First-principles data

According to RPBE, a sheet of Bi3SbSe2Te4 (remark: doubtful) has a valence band maximum below the vacuum level of 5.61 eV.
At the GGA-PBEsol level, a two-dimensional crystal of BiSbTe₃ (uniaxial strain of +1.5% in the sheet plane, transverse to the shortest primitive vector) shows a valence band maximum below the vacuum level of 5.18 eV.
According to PW91, a sheet of Hf3Se5Te (+2.4% biaxial strain in its plane) has a valence band maximum below the vacuum level of 5.45 eV.
According to RPBE, a two-dimensional crystal of SnPt₃S₂Se₆ (uniaxial ε = +1.6% along the shortest lattice translation) has a valence band maximum below the vacuum level of 5.46 eV.
At the HSE06@PBE level, a two-dimensional crystal of WMo₃O₁₂ (+2% in-plane biaxial strain) (remark: doubtful) shows a valence band maximum below the vacuum level of 9.84 eV.
At the rev-vdW-DF2 level, a two-dimensional crystal of GeSb₂S₄ (remark: doubtful) shows a valence band maximum below the vacuum level of 5.25 eV.
According to LDA, a two-dimensional crystal of SnGeTe₂ (+4% in-plane biaxial strain) (remark: doubtful) has a valence band maximum below the vacuum level of 4.61 eV.
At the LDA level, a two-dimensional crystal of antimony telluride (Sb₂Te₃) (-0.5% in-plane biaxial strain) shows a valence band maximum below the vacuum level of 5.05 eV.
According to HSEsol, a sheet of SnGe5Te3Se3 (remark: doubtful) has a valence band maximum below the vacuum level of 4.52 eV.
According to LDA, a two-dimensional crystal of Pb₂SSe (remark: doubtful) has a valence band maximum below the vacuum level of 4.54 eV.
According to HSE06, a two-dimensional crystal of Bi₂ScSbSe₂Te₄ (+6% in-plane biaxial strain) (remark: doubtful) has a valence band maximum below the vacuum level of 6.16 eV.
At the WC level, a sheet of WTe2 (+3% biaxial strain in its plane) shows a valence band maximum below the vacuum level of 4.82 eV.
At the rVV10 level, a two-dimensional crystal of CIPSe (CuInP₂Se₆) shows a valence band maximum below the vacuum level of 5.08 eV.
At the GGA-PBEsol level, a two-dimensional crystal of NiO₈Cl₂ (+0.5% in-plane biaxial strain) shows a valence band maximum below the vacuum level of 7.70 eV.
At the GGA-PBE level, a sheet of GeSSe (remark: doubtful) shows a valence band maximum below the vacuum level of 5.67 eV.
At the GGA-PBEsol level, a two-dimensional crystal of Hf₂ZrS₄Se₂ (uniaxial ε = +1.6% along the shortest lattice translation) shows a valence band maximum below the vacuum level of 6.06 eV.
At the GGA-PBE level, a two-dimensional crystal of arsenic trisulfide (As₂S₃) shows a valence band maximum below the vacuum level of 5.61 eV.
At the GGA-PBE level, a two-dimensional crystal of cadmium selenide (CdSe) (remark: doubtful) shows a valence band maximum below the vacuum level of 6.01 eV.
According to GGA-PBEsol, a two-dimensional crystal of AgPb₄O₄Cl has a valence band maximum below the vacuum level of 5.71 eV.
According to HSE06@PBE, a two-dimensional crystal of Hf₄P₂Se₃SCl₂ (remark: doubtful) has a valence band maximum below the vacuum level of 5.51 eV.
At the PBEsol+D3(BJ) level, a sheet of SiP (on the lattice of GeP) shows a valence band maximum below the vacuum level of 5.68 eV.
At the GGA-PBEsol level, a two-dimensional crystal of HfSSe shows a valence band maximum below the vacuum level of 5.70 eV.
According to LDA, a two-dimensional crystal of Sb₂SeTe₂ (+0.8% in-plane biaxial strain) (remark: doubtful) has a valence band maximum below the vacuum level of 5.16 eV.
At the HSEsol level, a two-dimensional crystal of SbVC₂ (remark: doubtful) shows a valence band maximum below the vacuum level of 6.36 eV.